Simulation summary

Calculations on ZrIn3CN3 (space group Pm-3m, #221) with DFT-LDA (remark: doubtful: it includes the strain energy of another functional's geometry) yield an energy of mixing from In4CN3 and Zr4CN3 in the Pm-3m structure of 58.27 meV/atom.